r2SCAN run on CaNi5Al7 in C2 finished: DOS near E_F (about ±0.4 eV) = 0.450 states/eV per atom
r2SCAN run on AgTl2CrCl6 in C2/m, In substituting for Tl, 1 in 8 finished: M_tot per cell = 12 μ_B, maximum site-projected spin moment = 2.839 μ_B
HISS+SOC run on hexagonal La2O3(10-11) in P-3m1, 5.9 Å film finished: calculated smallest direct gap = 3.304 eV; vs measured: La2O3 (C-form, Ia-3): optical gap = 5.6 eV (film, onset of strong absorption, UV absorption edge)
LDA run on ordered LaP0.2As0.8(100) in Immm, 8.6 Å film finished: calculated E_g = 0.00 eV
r2SCAN run on TaMo2CN2(11-20) in P-6m2, 5.8 Å film finished: DOS near E_F (about ±0.2 eV) = 0.546 states/eV per atom
HSE06 run on Na3Li2RuO4 in C2 finished: density = 3.139 g/cm^3, nearest-neighbor distance averaged over all atoms = 2.017 Å, a-axis length = 5.317 Å, unit cell dimension b = 9.748 Å, c = 5.329 Å, conventional-cell β = 108.3 °
HSE06 run on HfTa2MoC4 in I-4m2, neutral Mo vacancy, 32-atom cell finished: DOS near E_F (about ±0.4 eV) = 0.238 states/eV per atom
r²SCAN+D3(BJ) run on ZrSnS2Se2 in Cm finished: a-axis length = 13.61 Å, unit cell dimension b = 3.728 Å, c = 6.533 Å, density = 4.837 g/cm^3, nearest-neighbor distance averaged over all atoms = 2.600 Å, conventional-cell β = 116.5 °